- an adlayer of CH2CHCHCH2 on Ir(100), 1.19 nm² cell: RPBE//rev-vdW-DF2 (remark: a forced packing, past saturation) E_ads per adsorbate at 4.2 nm⁻² (average, negative = bound) -0.30 eV